Task: estimate the GGA-PBEsol result for a neutral F interstitial in Ba₂IKO₆ (R3̄) (30-atom supercell).
Answer: net spin moment of the cell 1 μB and largest spin moment on one atom 0.441 μB

Q: What does v2-sregTM give for a Cd-for-Si substitution in fluorite-type CoSi₂ (dopant: Cd, 12.5%)?
A: The density of states within about 0.4 eV of the Fermi level is 0.462 states/eV per atom.

Task: estimate the GAM result for Mg₂O₃Zn (C2/c).
Answer: volume 10 Å³/atom

Task: estimate the GGA-PBEsol result for a neutral Rh vacancy defect in Rh₄SiSnZn₂ (P4/mmm) (32-atom supercell, referenced to the pure elements).
Answer: formation energy 1.4 eV

Q: What does TASK give for a nanosheet of MnSe₄Sn (P2/m) (number of layers: 1)?
A: The net magnetic moment is 0.5 μB/atom.

Q: What does PBE0 give for Al₃AsGa₂Sb₄ (P1)?
A: The calculated widest gap near the Fermi level is 1.773 eV and the calculated gap between filled and empty levels is 1.773 eV.

Task: estimate the HSE result for HfNb₂Si₂ (P4/mbm) (remark: doubtful: it includes the strain energy of another functional's geometry).
Answer: formation energy -0.9 eV/atom

Task: estimate the TM result for Fe substituting for Mn in SrCaMnSe3 (Cmcm) (1 in 6) (remark: not the ground state; doubtful).
Answer: net spin moment of the cell 21 μB and largest spin moment on one atom 4.179 μB